DFT results

r2SCAN predicts that InGaScAlO₆ (#8) (remark: doubtful: it includes the strain energy of another functional's geometry) has a formation energy referenced to the Cm phases of InGaAl₂O₆ and InGaSc₂O₆ of -57.51 meV/atom.